We ran transition-state theory on optB88-vdW//r2SCAN+rVV10 on tetrakis(dimethylamido)hafnium adsorbed on a full inhibitor layer of dichlorodimethylsilane (bound by SiMe2Cl2 + H* → SiC2H6Cl* + HCl; 3.3 per nm²) on amorphous HfO2 film surface with an areal OH density of 6.7/nm² (1.19 nm² cell, gas at 10 Pa) (remark: not checked against measurements; one patch of a glass that a learned potential made; with estimated vibrations) and found that its log10 of the fractional coverage of physisorbed or chemisorbed intact molecules in equilibrium with the gas at 250 °C, not counting reactions is -6.6.